Simulation summary

formula & symmetry & system & theory & remark & net spin magnetic moment per cell [Bohr magnetons] & max. atomic spin moment m$_s$ [Bohr magnetons] \\
\hline
Na$_3$VO$_4$ (trisodium vanadate) & I-42m & Hf$_\text{V}$ center, (001)-oriented, in-plane biaxial strain of +2.4%, 1 of 4 sites doped & r2SCAN & - & 1 & 0.210 \\
magnesium zinc oxide MgZnO$_2$ & C2 & neutral V$_\text{Mg}$ center (site 2 of 3), supercell size: 36 atoms & PBEsol & - & 2 & 0.359 \\
GeO2 & I41/amd & neutral Ge vacancy, 30-atom cell & PBE+D3(BJ) & - & 3.999 & 0.546 \\
gallium aluminum oxide GaAlO$_3$ & Cm & N$_\text{O}$ center (next to 3 Ga), doped with 5.56% nitrogen & PBE & - & 1 & 0.558 \\
Ge$_3$N$_4$ (germanium(IV) nitride) & P31c & neutral V$_\text{N}$ center (site 2 of 4), supercell size: 28 atoms & BLYP & doubtful & 0.407 & 0.020 \\
In$_2$PO$_5$ & P-1 & N$_\text{O}$ center (site 1 of 5), 1 in every 20 substituted & PBEsol & - & 1 & 0.194 \\
MoO3 & - & Ta substituting for Mo in a sheet, 25% Ta & PBEsol & - & 1 & 0.530 \\
Li3OCl & Pm-3m & neutral Cl vacancy, 40-atom cell & LDA (VWN) & - & 1 & 0.012 \\